With PBEsol, we obtain for CdHfF6 (R-3) a volume per atom of 18.5 Å3/atom.

With PBEsol+D3(BJ), we obtain for cubic KCdF3 (Pm-3m) a photon energy at which the absorption coefficient reaches 10 μm⁻¹ of 5.278 eV, a reflectance R at λ = 589 nm of 4.643 %, a refractive index at 589 nm of 1.549, an imaginary part of the refractive index at 589 nm of 0.000, a refractive index at 193 nm of 1.708 and an imaginary part of the refractive index at 193 nm of 0.485. In experiments on KCdF3 (Pnma), the refractive index is 1.46 (at 589 nm).